First-principles data

Within AMSET without the carriers' screening of phonons (r2SCAN's bands fitted to HSE06's, with spin-orbit coupling), chalcopyrite copper aluminum disulfide is found to have a fraction of hole scattering due to polar phonons in the pure crystal at 600 K of 98 %, a thermoelectric power factor (PF) anisotropy ratio, best/worst axis, with hole doping optimized for the best axis (AMSET, T = 600 K) of 1.1, a doping-optimised p-type AMSET power factor along the most favourable axis at 600 K of 14.7 μW/(cm K²), an electrical conductivity σ computed with AMSET for 10¹⁹ cm⁻³ hole doping at 600 K of 8 S/cm and an AMSET-calculated mobility at 600 K for a hole concentration of 10¹⁹ cm⁻³ of 5 cm²/Vs.